Q: What does HSE06 on r2SCAN geometries give for a Zn atom (bonded to 4 O; to 5 O without the defect; 3.85 Å from the defect) at an O vacancy (charge 0; the missing O was bonded to 2 Ga and 1 Zn; nearest metals Ga at 1.6 Å, Ga at 1.6 Å, Zn at 2.9 Å, Zn at 3.4 Å and Zn at 3.4 Å) in amorphous GaZnO_x (Ga/Zn = 1/2) (remark: such values missed their lab check; a learned potential made the glass; includes a lasting rearrangement of the glass)?
A: The C_Q(⁶⁷Zn) is -25.5 MHz.

Q: What does RPBE//r2SCAN+rVV10 give for the etch step (*O)2SiF2 + NH3(g) → (*O)SiF2(NH2) + *OH (NH3 breaking the Si-O back bond; once the site has reacted with 1 HF) on α-cristobalite SiO₂(101) surface with 4.9 single silanols/nm² (1.63 nm² cell) (remark: not checked against measurements)?
A: The binding energy of the reactant to the surface (negative if bound) is -0.40 eV, the product energy relative to the separated reactants is 0.77 eV and the reaction energy from separated reactants to product at the most favorable site found is 0.44 eV.

Q: What does ωB97M-V/SMD//B3LYP-D4 with 12 explicit outer waters give for the aqueous species BF₃(OH)⁻ (tetrahedral, singlet)?
A: The total IAO charge of the explicit outer hydration shell is -0.19 e.

Q: What does PBEsol give for pseudomorphic vanadium on palladium (110) (remark: the same calculation in r2SCAN+rVV10 missed its lab check on wetting)?
A: The formation energy per atom of monolayer 1 relative to the unstrained bulk metal (negative = wetting) is -0.09 eV, the differential formation energy per atom of monolayer 2 (reference: unstrained bulk metal) is 0.49 eV, the differential formation energy per atom of monolayer 3 (reference: unstrained bulk metal) is -0.41 eV, the change in surface energy on adding the first monolayer, relative to the bulk metal is -0.13 J m-2 and the E_buried − E_overlayer per film atom, for the first monolayer under the top substrate layer is -0.69 eV.

Q: What does r²SCAN give for an O atom (bonded to 3 In and 1 Zn at 1.93 to 2.32 Å) in a-InGaZnO (In:Ga:Zn = 10:1:1) (defect-free, quenched sample 1) (remark: such values missed their lab check; a learned potential made the glass)?
A: The C_Q(¹⁷O) is -2.62 MHz and the η (EFG) is 0.45.

Q: What does optB88-vdW//rev-vdW-DF2 give for the reaction AlH(CH3)2Cl* + Ti(CH3)Cl2* → Ti(CH3)2Cl2* + AlH(CH3)Cl* on Al-terminated Al3Ti(110) (remark: this method puts whole depositions too far uphill)?
A: The ΔrE for separately adsorbed species is -0.39 eV.

Task: estimate the r2SCAN-D4//ωB97X-D3(BJ) result for the gas-phase dissociative ionization e⁻ + SnMe → Sn⁺ + CH3 + 2 e⁻ (remark: not checked against measurements).
Answer: 0 K thermochemical limit for the reaction 9.36 eV

Q: What does r2SCAN + T-matrix and Boltzmann transport give for a substitutional magnesium impurity in diamond-cubic germanium in Fd-3m (charge -2, no free-carrier scattering, 1e20 defects/cm³) (remark: this method missed its lab check on dopants that give free carriers)?
A: The LTC at 300 K with the defect modelled solely by its mass difference ΔM is 54.0 W/m·K and the lattice thermal conductivity κL at 300 K including only the force-constant perturbation of the defect is 35.5 W/m·K.

Task: estimate the PBEsol + Landauer transport result for the fcc Cu Σ3(112)[1-10] symmetric tilt GB with N solute (interstitial, 3.19 solute atoms per nm²) (remark: the same calculation in r2SCAN missed its lab check on pure metals' clean boundaries; may not be converged).
Answer: impurity-induced excess boundary resistance (resistance × area) 0.504 fΩ m², resistance-area product 0.608 fΩ m², mean electron reflection probability 40.7 % and Landauer conductance per unit area 0.6696 ×10¹⁵ S/m²

Q: What does DD-r2SCAN give for nitrogen on the oxygen site in α-aluminium oxide (in its lowest form at each charge) (remark: the spin is unsure; not checked against measurements)?
A: The lowest eigenvalue of the elastic dipole tensor in charge state +1, with the Fermi level at the VBM (positive for lattice expansion) is -0.8 eV, the elastic dipole P_mid (intermediate eigenvalue, positive for outward expansion of the crystal), charge +1, EF = VBM is 6.9 eV and the P1 in the +1 charge state for EF = Ev (elastic dipole principal values ordered P1 ≥ P2 ≥ P3, positive for dilatation of the crystal) is 12.2 eV.

Task: estimate the LDA result for wurtzite AlN with 8.33% La on the cation sublattice ((0001) film at 0% biaxial strain, one quasi-random Al44La4N48 cell, uniform polarization reversal through the layered hexagonal structure) (remark: not checked against measurements).
Answer: polarization reversal barrier 421.3 meV per formula unit, ΔE(reversed − initial), same dopant site occupancy 1.0 meV per formula unit and Psp (half the switching charge along c) 128.2 μC cm⁻²

Task: estimate the rev-vdW-DF2//r2SCAN+rVV10 result for the reaction Hf(hfac)* + F* + Hhfac(g) → Hf(hfac)2* + HF(g) at a top Hf atom (originally bonded to 6 F) on a-HfF₄ (1.39 nm² cell) (remark: not checked against measurements; a state may be metastable; one site of one small amorphous model).
Answer: reaction energy of ligand uptake 0.07 eV

Q: What does RPBE//rev-vdW-DF2 give for a layer of N,N'-dimethylacetamidinate adsorbed on Ru(10-11) (1.59 nm² cell, Me-amd: N,N'-dimethylacetamidinate) (remark: not checked against measurements; a forced packing, past saturation)?
A: The mean formation energy per adsorbate at 4.4 per nm², referenced to CH₄(g), NH₃(g) and H₂(g) is 6.53 eV.

Task: estimate the r2SCAN+rVV10 + spin-orbit coupling result for Ru_W defect in a free-standing 2H-WSe₂ monolayer (remark: such values missed their lab check).
Answer: (2+/+) thermodynamic transition level above the valence band edge -0.56 eV, (2+/+) thermodynamic transition level below the conduction band edge 1.97 eV, (+2/+1) charge transition level relative to the vacuum level -5.65 eV, (+/0) thermodynamic transition level above the valence band edge 0.28 eV, (+/0) thermodynamic transition level below the conduction band edge 1.13 eV and (+1/0) charge transition level relative to the vacuum level -4.81 eV

Q: What does optB88-vdW//rev-vdW-DF2 give for the reaction CH4* → CH3* + H* on Si-terminated NiSi2(111) (remark: not checked against measurements)?
A: The ΔrE for separately adsorbed species is -0.42 eV.

Task: estimate the transition-state theory with Eckart tunneling on r2SCAN-D4//ωB97X-D3(BJ) result for the gas-phase reaction CoCp(CO) + Si(NH2)(OSiH3)3 → CoH(NHSi(OSiH3)3)Cp(CO) (second reactant: a molecular model of an amino group on oxide; surface modeled: silicon oxynitride) (remark: not checked against measurements; needs a change of spin, so may be far slower).
Answer: log10 of the high-pressure rate constant k∞ (cm³ molecule⁻¹ s⁻¹) on the singlet potential energy surface at T = 100 °C -21.5, log10 of the high-pressure rate constant k∞ (cm³ molecule⁻¹ s⁻¹) on the singlet potential energy surface at T = 200 °C -20.8, log10 of the high-pressure rate constant k∞ (cm³ molecule⁻¹ s⁻¹) on the singlet potential energy surface at T = 300 °C -20.3 and log10 of the high-pressure rate constant k∞ (cm³ molecule⁻¹ s⁻¹) on the singlet potential energy surface at T = 400 °C -20.0

Q: What does optB88-vdW//rev-vdW-DF2 give for an adlayer of CN on W(110) (1.14 nm² cell)?
A: The mean formation energy per adsorbate at 0.9 per nm², referenced to CH₄(g), NH₃(g) and H₂(g) is 0.31 eV, the mean formation energy per adsorbate at 1.8 per nm², referenced to CH₄(g), NH₃(g) and H₂(g) is 0.24 eV, the mean formation energy per adsorbate at 2.6 per nm², referenced to CH₄(g), NH₃(g) and H₂(g) is 0.29 eV, the mean formation energy per adsorbate at 3.5 per nm², referenced to CH₄(g), NH₃(g) and H₂(g) is 0.30 eV, the mean formation energy per adsorbate at 4.4 per nm², referenced to CH₄(g), NH₃(g) and H₂(g) is 0.44 eV and the mean formation energy per adsorbate at 5.3 per nm², referenced to CH₄(g), NH₃(g) and H₂(g) is 0.54 eV.

Q: What does HSE06 give for Sc2AlSi2 in P4/mbm (r2SCAN structure)?
A: The ballistic conductance per unit area across the (001) plane is 0.362 ×10¹⁵ S/m², the ballistic conductance per unit area across the (100) plane is 0.322 ×10¹⁵ S/m², the ballistic conductance per unit area across the (110) plane is 0.300 ×10¹⁵ S/m², the ballistic conductance per unit area across the (101) plane is 0.343 ×10¹⁵ S/m² and the ballistic conductance per unit area across the (111) plane is 0.336 ×10¹⁵ S/m².

Q: What does r2SCAN+rVV10 give for a freestanding (100)-oriented film of rocksalt MgO (Fm-3m, 8 cation layers thick) (2×2 cell, with 4 HF taken up on each face per 35 Å² cell) (remark: not checked against measurements; it may have no barrier to the lower form; sensitive to the arrangement of H; only metastable)?
A: The effective coordination number (ECoN) of cation layer 7 from the higher-vacuum-level surface is 6.0 and the effective coordination number (ECoN) of cation layer 8 from the higher-vacuum-level surface is 5.4.

Task: estimate the a collision-limit estimate on CCSD(T)//PBE0-D3(BJ) result for the gas-phase reaction TaF2Cl3 → TaF2Cl2 + Cl (remark: not checked against measurements).
Answer: upper bound on log10(k∞/s⁻¹) at 200 °C -24.9, upper bound on log10(k∞/s⁻¹) at 300 °C -17.5 and upper bound on log10(k∞/s⁻¹) at 400 °C -12.2

Q: What does r2SCAN+rVV10 give for wz-AlN:Ca,Zr with 8.33% Ca and 8.33% Zr as percentages of all cation sites ((0001) film at -1% biaxial strain, one quasi-random Al40Ca4Zr4N48 cell, single domain) (remark: this method missed its lab check)?
A: The d33,eff of a clamped film along the film normal is 4.82 pm/V.

Task: estimate the RPBE//rev-vdW-DF2 result for the surface reaction SiI₂N(C(CH₃)(NCH(CH₃)₂))(CH(CH₃)₂)(ads) → SiIN(C(CH₃)(NCH(CH₃)₂))(CH(CH₃)₂)(ads) + I(ads) on NiSi(111) with Ni/Si termination (remark: not checked against measurements; the surface itself rearranges).
Answer: ΔrE for separately adsorbed species -0.39 eV

Q: What does r2SCAN on r2SCAN+rVV10 geometries give for a C atom (in C10H24MoN3; bonded to N and 3 C; C-N 1.44 Å, C-C 1.53 to 1.54 Å) of the adsorbed product of the step O-H* + Mo(NtBu)2(NMe2)2 → O-Mo(NtBu)2(NMe2)* + HNMe2 on hydroxylated m-HfO₂(-111) slab with 2.3 singly coordinated and 2.3 bridge-bonded OH groups per nm² of surface (coverage 0.76 per nm²) (remark: the product may have lower forms)?
A: The atoms-in-molecules (AIM) charge on C in the ground state is 0.46 e, the C Bader charge (core-hole state, incl. hole charge) is -0.67 e and the number of electrons gained by the adsorbate on core-hole formation from Bader analysis, which overestimates the charge transfer is 0.20.

Task: estimate the HSE06 result for Cu on Ga's site in CuAu-I ordered InGaAs2 in P-4m2 (an ordered alloy, in its lowest form at each charge) (remark: not checked against measurements).
Answer: relaxation volume ΔV_rel of the -2 charge state, Fermi energy at the valence band edge -3.8 Å³, relaxation volume (charge state -2, electron reservoir at the CBM) -37.1 Å³, ∂E^f/∂ε_biax, (001) plane, tensile ε > 0, q = -2, EF = VBM 74 meV/% and strain derivative of the defect formation energy, dE_f/dε, for uniaxial tensile stress along [100] (tetragonal cell axes), q = -2, EF at the VBM 36 meV/%